DFT results

LaAgTe2 (P-421m) | HSE06 | volume: 33.6 Å³/atom
LaSc2Al3 (P4/mmm) | HSE06 | volume: 21.8 Å³/atom